Simulation summary

BeNiMn₆Nb₄ in P3̄m1, double counting: fixed, bands: pbesol, kelvin: 600 | PBEsol+DMFT at 600 K with a fixed double counting | magnetic ions' share of the states at the poorer edge of the gap by DMFT, taken as 0 if there is no gap or a wide band sets it 0.00 %
(110)-oriented Au₂Bi₂YEuCeSrO₁₂ surface in P1 | r2SCAN | surface energy 0.6 J/m2
Ni₂CoGe₂ in Pnma | r2SCAN | density 8.55 g/cm³ | energy above competing phases 18 meV/atom | cohesive energy 4.55 eV/atom | states at Fermi level 0.37 per eV per atom
LuLaTe₃ in Pnma | r2SCAN+rVV10 | density 7.07 g/cm³ | energy above competing phases 3 meV/atom | cohesive energy 4.99 eV/atom